Computed values

L12 InPt₃(311) surface, 7.2 Å film by r2SCAN+SOC → work function 4.93 eV